Computed values

one Se atom on free-standing graphene with a four-atom hole (one C and its three neighbours) by RPBE-D3(0) on r2SCAN+rVV10 geometries (remark: r2SCAN+rVV10 missed the one such barrier measured; bonds of the sheet break open; partly strain, at r2SCAN+rVV10's lattice constant) => transition-state energy for permeation relative to the free atom -2.15 eV